Sc4TiNi5 (P4/mmm) by r²SCAN → volume 15.2 Å³ per atom
MoS4Se2Ta2 (P-6m2), (0001) biaxial strain, ε = -3% by r2SCAN+rVV10 → volume 19.4 Å³ per atom
ZrTa5B6 (C2/m), +1% biaxial strain in the (001) plane by SG4 → volume 12.4 Å³ per atom
ordered SrTe0.25Se0.75 (I4/mmm) by GGA-PBEsol → volume 31.4 Å³ per atom